First-principles data

- SnSi<sub>6</sub>C<sub>3</sub>Ge<sub>4</sub> [R3m, no. 160]: DFT-r2SCAN density of states within about 0.4 eV of the Fermi level 0.083 states/eV per atom
- BSe [Fmm2]: r2SCAN+rVV10 energy relative to the R3m structure 2.20 meV/atom
- BaMoV<sub>2</sub>O<sub>8</sub> [P-3m1, no. 164]: BLYP largest spin moment on one atom 0.743 μB
- YAgCuZn [F-43m, no. 216]: DFT (LDA) density of states within about 0.2 eV of the Fermi level 0.707 states/eV per atom, mean Fermi velocity 4.841 10⁵ m/s
- pyrochlore Ca<sub>2</sub>Ta<sub>2</sub>O<sub>7</sub>: vdW-DF2 calculated smallest direct gap 2.148 eV
- ReRh<sub>5</sub>Ni<sub>2</sub> [I4/mmm, no. 139], under 8 GPa pressure: DFT-PBEsol calculated band gap 0.0 eV
- Be<sub>2</sub>Mg<sub>3</sub>Se<sub>2</sub>Te<sub>3</sub> [R3m, no. 160], under biaxial strain of -2% in the (0001) plane: DFT-r2SCAN hole mass (harmonic mean over directions) 0.478 m_e, energy relative to the unstrained cell 6.201 meV/atom, mean in-plane stress, positive in tension -1.924 GPa
- SnTiSe<sub>4</sub> [P-42c, no. 112], under 4.5 GPa pressure: OFR2 density of states within about 0.4 eV of the Fermi level 0.215 states/eV per atom
- Pu<sub>2</sub>SOF<sub>2</sub> [P-4m2, no. 115]: DFT-PBEsol magnetic moment 1.7 μB per atom
- Al5Ga3Sb4As4 [Cm]: DFT-PBEsol bulk modulus 55 GPa
- C<sub>19</sub>H<sub>15</sub>NO<sub>6</sub>S<sub>4</sub> [P-1, no. 2]: DSH calculated band gap 2.7 eV
- CaZrIrAl [F-43m, no. 216]: DFT-r2SCAN volume 18 Å³ per atom
- CrSnO2 [P63/mmc], spins parallel: DFT-HSE06 magnetic moment 0.7 μB per atom
- CO [Pnma], at 2 GPa: DFT (LDA) (remark: doubtful) hole mass (harmonic mean over directions) 3.659 m_e
- Ta<sub>4</sub>Ir<sub>5</sub>P<sub>5</sub> [I-4, no. 82], under 2 GPa pressure: DFT-r2SCAN volume 18 Å³ per atom
- MgHgS2 [C2/c]: DFT (LDA) hole mass (harmonic mean over directions) 0.609 m_e
- La<sub>3</sub>YIn<sub>4</sub> [P4/mmm, no. 123], uniaxially strained by +4.5% along [100]: DFT-r2SCAN (remark: doubtful: the k-mesh, or the interpolation on it, may be too coarse) energy relative to the unstrained cell 3.480 meV/atom, uniaxial stress, positive in tension 0.466 GPa
- Mg<sub>2</sub>Sc<sub>3</sub>MnS<sub>8</sub> [R-3m, no. 166], under 3 GPa pressure: DFT-HSE06 magnetic moment 0.3 μB per atom
- ordered Al<sub>0.75</sub>Ga<sub>0.25</sub>O [C2, no. 5], +2% (001) biaxial strain, out-of-plane dimension fixed: vdW-DF3-opt2 hole mass (harmonic mean over directions) 1.310 m_e
- CaZrO<sub>3</sub> [Amm2, no. 38]: DFT-PBEsol formation energy -3.3 eV per atom; vs observed: CaZrO3 (Pnma): formation enthalpy -1765.2 kJ/mol (298 K)
- Cu<sub>2</sub>O [Imma, no. 74], under biaxial strain of +1% in the (010) plane: DFT-r2SCAN longest distance from O to its first shell of neighbours 1.864 Å, strain normal to the (010) plane -0.266 %
- WCr2PtC [P4/mmm]: DFT-r2SCAN bulk modulus 225 GPa
- SeO<sub>2</sub> [Pmc2<sub>1</sub>, no. 26], under biaxial strain of +1.5% in the (100) plane: HSE06+D3 strain normal to the (100) plane -0.100 %
- C<sub>10</sub>H<sub>12</sub>P<sub>2</sub>O<sub>4</sub> [P-1, no. 2]: r2SCAN+D3(BJ) hole mass (harmonic mean over directions) 2.114 m_e